DFT results

When a scandium atom occupying a tantalum lattice site in O6SnTa2 in No. 15 (site fraction 1/8) is calculated with r²SCAN, the energy of substitution is 1.1 eV. When a lanthanum atom occupying a titanium lattice site in rock-salt titanium nitride (site fraction 1/27) is calculated with GGA-PBEsol, the energy of substitution is 4.7 eV. We ran PET-OMat-S (machine-learned potential) on a beryllium atom occupying a gallium lattice site (site 2 of 3) in As5Ga6Sb in No. 157 (site fraction 1/18) and found that its energy of substitution is 0.4 eV. We ran r²SCAN on a mercury atom occupying an indium lattice site (site 3 of 3) in AlIn6PSb6 in No. 1 (site fraction 1/12) and found that its energy of substitution is 1.1 eV. We ran r2SCAN+SOC on Zr substituting for Ta in Ti3TaRu2 in P4/mmm (1 in 4) and found that its energy of substitution is 0.2 eV. When a gold atom occupying a niobium lattice site (site 1 of 2) in triclinic bismuth niobate (site fraction 1/4) is calculated with BEEF-vdW (remark: doubtful: it includes the strain energy of another functional's geometry), the energy of substitution is 11.1 eV. When an iron atom occupying an aluminum lattice site in AlCoNiPt in No. 8 (site fraction 1/9) is calculated with GGA-PBEsol, the energy of substitution is 0.5 eV. We ran r²SCAN on Au substituting for Ag in RhAgF6 in R-3 (1 in 4) (remark: doubtful) and found that its energy of substitution is 1.2 eV. When a zinc atom occupying an aluminum lattice site (site 2 of 3) in Al6Fe in No. 63 (site fraction 1/24) is calculated with GGA-PBEsol, the energy of substitution is -0.1 eV. We ran PET-MAD-S 1.6 (machine-learned potential) on an iodine atom occupying a selenium lattice site (site 2 of 4) in Mo3Se8Ti in No. 187 (site fraction 1/24) (remark: doubtful: it includes the strain energy of another functional's geometry) and found that its energy of substitution is 1.3 eV. When an oxygen atom occupying a nitrogen lattice site (site 5 of 7) in Hf3N7NbZr3 in No. 8 (site fraction 1/21) is calculated with r²SCAN, the energy of substitution is -1.0 eV. When a magnesium atom occupying a gallium lattice site (next to 4 N) in AsGa3N2 in No. 186 (site fraction 1/24) is calculated with r2SCAN+rVV10, the energy of substitution is -2.0 eV.